Calculated properties

Within r2SCAN+rVV10, rhombohedral Rb4GeBr6 (space group R-3c) is found to have a band centre from the valence band top (filled shells, Br 4p) of -1.68 eV.
Within r2SCAN+U+rVV10, TlSrMnCl5 (space group C2/c) is found to have a band centre from the valence band top (filled shells, Cl 3p) of -1.72 eV.
Within r2SCAN+U+rVV10, monoclinic RbTl2MoBr8 (space group P2/m) is found to have a band centre from the valence band top (filled shells, Mo 4d) of -3.28 eV, an electrons per atom (filled shells, Br 4p) of 5.3 and a band centre from the valence band top (filled shells, Br 4p) of -2.46 eV.
orthorhombic CsCuHfS3 (space group Cmcm) was studied in r2SCAN, where its band centre from the valence band top (filled shells, S 3p) equals -3.43 eV.
Within r2SCAN+rVV10, cubic CsGeBr3 is found to have a band centre from the valence band top (filled shells, Br 4p) of -3.49 eV.
Cs3Na3PbBr8 (space group R-3m) was studied in r2SCAN+rVV10, where its band centre from the valence band top (filled shells, Br 4p) equals -1.30 eV.
monoclinic HgGa2Br6 (space group C2/c) was studied in r2SCAN+rVV10, where its band centre from the valence band top (filled shells, Br 4p) equals -3.96 eV.
Within r2SCAN, tetragonal Ga2SiSe (space group I-42d) is found to have a band centre from the valence band top (filled shells, Se 4p) of -3.58 eV.
rhombohedral Bi6MnTe10 (space group R-3m) was studied in r2SCAN+rVV10, where its band centre from the valence band top (filled shells, Te 5s) equals -10.86 eV, its electrons per atom (filled shells, Te 5p) equals 4.4 and its band centre from the valence band top (filled shells, Te 5p) equals -2.41 eV.
aramayoite (Ag3BiSb2S6) was studied in r2SCAN, where its band centre from the valence band top (filled shells, Sb 5s) equals -8.62 eV, its electrons per atom (filled shells, Sb 5p) equals 2.5, its electrons per atom (filled shells, S 3p) equals 4.7 and its band centre from the valence band top (filled shells, S 3p) equals -3.02 eV.
Within r2SCAN+rVV10, rhombohedral Tl3Sc3HfSe8 (space group R-3m) is found to have a band centre from the valence band top (filled shells, Se 4p) of -2.90 eV.
orthorhombic CsLuCdTe3 (space group Cmcm) was studied in r2SCAN+rVV10, where its band centre from the valence band top (filled shells, Cd 4d) equals -8.62 eV, its electrons per atom (filled shells, Te 5s) equals 1.8, its band centre from the valence band top (filled shells, Te 5s) equals -10.61 eV, its electrons per atom (filled shells, Te 5p) equals 4.9 and its band centre from the valence band top (filled shells, Te 5p) equals -1.95 eV.